First-principles data

TiGeSi2O8 (Immm)
functional: DFT (PBEsol)
static dielectric constant ε0: 21.4

BaAgAuF6 (C2)
functional: r²SCAN+D3(BJ)-ATM
remark: doubtful
static dielectric constant ε0: 9.2

Ga2Al3P4As (Imm2), -2.4% biaxial strain in the (010) plane
functional: DFT (r2SCAN)
static dielectric constant ε0: 10.2

SnGe2SiSe8 (P-4)
functional: DFT (r2SCAN)
static dielectric constant ε0: 9.2

CsLi2Bi (Pmmn)
functional: DFT (r2SCAN)
remark: doubtful
static dielectric constant ε0: 11.1

Ca3Ga2P4 (C2/c)
functional: DFT (PBEsol)
remark: doubtful
static dielectric constant ε0: 20.3

CsPbO6I (P312)
functional: DFT (r2SCAN)
static dielectric constant ε0: 8.1

Cs2TeF4Cl2 (I4/mmm)
functional: DFT (PBEsol)
static dielectric constant ε0: 6.4

ZrTiN2O (Fmm2)
functional: r²SCAN+D3(BJ)-ATM
static dielectric constant ε0: 23.0

CdB2TiO6 (R-3)
functional: DFT (PBEsol)
static dielectric constant ε0: 16.5

CaB2HfO6 (R-3c), -3.6% biaxial strain in the (0001) plane
functional: DFT (PBEsol)
static dielectric constant ε0: 12.5

RbLiSnCl6 (P312), at 2 GPa
functional: DFT (PBEsol)
static dielectric constant ε0: 5.8